First-principles data

Formula	Space group	System	Method	Result
wurtzite AlN	P63mc	S on N's site next to Si on Al's site, charge 0, C1 but nearly Cs symmetry, atom: the defect's Si, with 3 N, 2 Al and 1 S as neighbours	HSE06 at r2SCAN's lattice	single-atom (Einstein) wavenumber (stiffest axis, with all other atoms held) 526 cm-1
monoclinic Ga₂O₃	-	Si_Ga–Ca_Ga pair, charge 0, at a 6-fold site of Ga and a 4-fold site of Ga, C1 symmetry, atom: the defect's Si, with 4 O as neighbours	r²SCAN	single-atom (Einstein) wavenumber (stiffest axis, with all other atoms held) 693 cm-1; single-atom (Einstein) wavenumber (middle axis, with all other atoms held) 642 cm-1; single-atom (Einstein) wavenumber (softest axis, with all other atoms held) 593 cm-1
diamond (C)	-	O_C–Al_C pair, charge 0, Cs symmetry, atom: the defect's O, with 2 C and 1 Al as neighbours	r²SCAN	single-atom (Einstein) wavenumber (stiffest axis, with all other atoms held) 895 cm-1; single-atom (Einstein) wavenumber (middle axis, with all other atoms held) 710 cm-1; single-atom (Einstein) wavenumber (softest axis, with all other atoms held) 582 cm-1
zinc-blende SiC	-	Hᵢ–B_C pair, 3C polytype, charge 0, C2v symmetry, atom: the defect's H, with 1 B and 2 Si as neighbours	r²SCAN	single-atom (Einstein) wavenumber (stiffest axis, with all other atoms held) 2487 cm-1; single-atom (Einstein) wavenumber (middle axis, with all other atoms held) 1522 cm-1; single-atom (Einstein) wavenumber (softest axis, with all other atoms held) 326 cm-1